First-principles data

Q: What does r2SCAN meta-GGA give for an atomically thin sheet of TaMoSe$_4$ (+3% uniaxial strain in its plane, at right angles to a shortest lattice vector)?
A: The density of states within about 0.2 eV of the Fermi level is 0.462 states/eV per atom, the energy relative to the unstrained cell is 9.340 meV/atom and the uniaxial stress, positive in tension is 2.887 N/m.

Q: What does DFT (PBE) give for AuGa$_2$ [Fm-3m]?
A: The density of states within about 0.2 eV of the Fermi level is 0.327 states/eV per atom, the mean Fermi velocity is 11.25 10⁵ m/s, the shear modulus (Hill average) is 11.08 GPa, the Young's modulus (Hill average) is 31.58 GPa, the elastic constant C11 is 82.13 GPa and the elastic constant C12 is 63.65 GPa.